crystal	space group	case	functional	result
SrCoSeO6	P312	neutral Co_i defect, simulation box of 27 atoms	r²SCAN	electronic density of states near the Fermi level (within about 0.4 eV) 0.000 states/eV per atom; cell spin magnetic moment 0.000 μB; maximum local spin moment 0.000 μB
WMo2S3Se3	P3m1	neutral V_Mo defect (next to 3 S and 3 Se), simulation box of 36 atoms	r2SCAN+D3(BJ)	mean outward NN displacement Δr around the defect -0.014 Å; greatest distance moved by any host atom 0.127 Å